DFT results

Task: estimate the GGA-PBEsol result for Nb4V2C3(10-10) in P31m (13.7 Å thick film).
Answer: electronic DOS in a window of about ±0.2 eV centered on the Fermi energy 0.637 states/eV per atom

Q: What does MVS give for antimony incorporated on the vanadium sublattice in MoVSe2Te2 in P-6m2 (sublattice concentration 1/4)?
A: The electronic DOS in a window of about ±0.4 eV centered on the Fermi energy is 0.337 states/eV per atom, the spin polarization near the Fermi level is 13.74 %, the total magnetic moment per cell is 3.57 μ_B and the maximum atom-resolved spin moment is 1.286 μ_B.

Task: estimate the HSE06 hybrid DFT result for the (110) surface of FeAuZn in P4/nmm (8.3 Å film).
Answer: magnetic moment per atom 1.0 μB/atom

Task: estimate the r2SCAN+SOC result for Ir substituting for W (12-fold site) in W in Pm-3n (1 in 32).
Answer: electronic DOS in a window of about ±0.4 eV centered on the Fermi energy 0.449 states/eV per atom

Q: What does r2SCAN+rVV10 give for the (10-10) surface of Sc3CoIn in P63/mmc (17.7 Å film)?
A: The vacuum work function is 3.5 eV.

Task: estimate the r2SCAN+D3(BJ) result for ruthenium incorporated on the tantalum sublattice (site 2 of 2) in 4Hb-TaSe2 in P6_3/mmc (sublattice concentration 1/12).
Answer: electronic DOS in a window of about ±0.4 eV centered on the Fermi energy 0.382 states/eV per atom

Task: estimate the r2SCAN meta-GGA result for Mo4WAl in C2/m.
Answer: volume per atom 16 Å3/atom

Q: What does r2SCAN meta-GGA give for the (110) surface of Cs5HBr4 in I4/mmm (10.7 Å film)?
A: The CBM depth below vacuum is 0.7 eV.